* a shorted capacitor of wurtzite Al0.67Sc0.33N (0001) between Pt(111) electrodes, 8 cation planes thick, ordered alloy with zigzag chains of the rarer cation, fcc Pt strained to fit the film, abrupt single-domain model, polarized from bottom to top, with one added H atom in the layer of cation plane 6 from the bottom, one per 55 Å², neutral cell, planes counted from the interface that the polarization points away from: r2SCAN+rVV10 (remark: not checked against measurements) mean cation Bader charge in cation plane 1 2.23 e, mean cation Bader charge in cation plane 2 2.23 e, mean cation Bader charge in cation plane 3 2.23 e, mean cation Bader charge in cation plane 4 2.23 e, mean cation Bader charge in cation plane 5 2.23 e, mean cation Bader charge in cation plane 6 2.23 e